Within r²SCAN+rVV10, substitutional tantalum on the tungsten sublattice of an unsupported 2H-WSe2 monolayer at 2% tensile biaxial strain (remark: a lower bound, as the guest's own compounds aren't counted; not checked against measurements) is found to have a ΔEf, neutral charge state, W-rich, Ta supplied by bcc Ta of -0.88 eV and a ΔEf, neutral charge state, Se-rich, Ta supplied by bcc Ta of -2.47 eV.
Within r²SCAN+rVV10, Sc on Mo's site in free-standing monolayer 2H-MoS2 (remark: a lower bound, as the guest's own compounds aren't counted; not checked against measurements) is found to have a neutral-state formation energy at Mo-rich chemical potentials, with hexagonal close-packed scandium as the Sc source of 0.33 eV and a neutral-state formation energy at S-rich chemical potentials, with hexagonal close-packed scandium as the Sc source of -2.45 eV.